[optB88-vdW] monoclinic Ga₃AlN₃As (No. 8): density of states N(E) averaged over approximately E_F ± 0.4 eV = 0.063 states/eV per atom
[LDA] HfCrAl6 (P4/mmm), Ni substituting for Cr, 1 in 4: density of states N(E) averaged over approximately E_F ± 0.4 eV = 0.419 states/eV per atom, spin polarization around the Fermi energy = 5.96 %, M_tot per cell = 3.104 μ_B, maximum site-projected spin moment = 1.668 μ_B
[r2SCAN] cubic CuMn₂Se₄ (No. 227), neutral antisite Mn on the Cu sublattice, 28-atom cell: density of states N(E) averaged over approximately E_F ± 0.4 eV = 0.369 states/eV per atom, spin polarization around the Fermi energy = 95.59 %, M_tot per cell = 34 μ_B, maximum site-projected spin moment = 4.229 μ_B
[LDA] cubic PtCu₃ (No. 221), Fe replacing Cu, 1 in 24: density of states N(E) averaged over approximately E_F ± 0.4 eV = 0.473 states/eV per atom, spin polarization around the Fermi energy = -14.16 %, M_tot per cell = 3.917 μ_B, maximum site-projected spin moment = 2.986 μ_B
[SOGGA11] tetragonal Ti₈FeCoRh₂ (No. 139): density of states N(E) averaged over approximately E_F ± 0.4 eV = 1.022 states/eV per atom, excess enthalpy over a mechanical mixture of P4/mmm Ti₄CoRh and P4/mmm Ti₄FeRh = 0.215 meV per atom
[HSE06] hexagonal Hf₄GaC₂Se (No. 187): density of states N(E) averaged over approximately E_F ± 0.4 eV = 0.192 states/eV per atom
[PBEsol] TiPtNi3Al5 (P1), neutral Ni vacancy (next to 8 Al and 4 Ni), 30-atom cell: density of states N(E) averaged over approximately E_F ± 0.4 eV = 0.497 states/eV per atom
[r2SCAN] PtAu2Cu4 (I4/mmm): density of states N(E) averaged over approximately E_F ± 0.4 eV = 0.312 states/eV per atom
[LDA] ThSi2-type yttrium disilicide (No. 141), Cd replacing Si, 1 in 20: density of states N(E) averaged over approximately E_F ± 0.4 eV = 0.419 states/eV per atom
[LDA] tetragonal La₂ScGe₂ (No. 127), neutral interstitial La, 30-atom cell: density of states N(E) averaged over approximately E_F ± 0.4 eV = 0.889 states/eV per atom
[HSE06] tetragonal ordered Hf₀.₈₇₅Ti₀.₁₂₅C (No. 123), P replacing C (site 1 of 4), 1 in 16: density of states N(E) averaged over approximately E_F ± 0.4 eV = 0.110 states/eV per atom
[HSE06] cubic K₂ScRuO₆ (No. 225), neutral antisite Sc on the K sublattice, 40-atom cell: density of states N(E) averaged over approximately E_F ± 0.4 eV = 0.321 states/eV per atom
[r2SCAN] monoclinic Au₄Cu (No. 12): density of states N(E) averaged over approximately E_F ± 0.4 eV = 0.273 states/eV per atom
[r2SCAN] trigonal BaLaPd₂Sb₂ (No. 164) (remark: doubtful): density of states N(E) averaged over approximately E_F ± 0.4 eV = 0.395 states/eV per atom
[PBEsol] UOSe (P4/nmm), neutral Li interstitial, 24-atom cell: density of states N(E) averaged over approximately E_F ± 0.4 eV = 1.664 states/eV per atom, spin polarization around the Fermi energy = 93.43 %, M_tot per cell = 16.88 μ_B, maximum site-projected spin moment = 1.709 μ_B
[r2SCAN] tetragonal CoPtPdCu (No. 99), Fe replacing Cu, 1 in 8: density of states N(E) averaged over approximately E_F ± 0.4 eV = 0.670 states/eV per atom, spin polarization around the Fermi energy = -53.13 %, M_tot per cell = 24.58 μ_B, maximum site-projected spin moment = 3.479 μ_B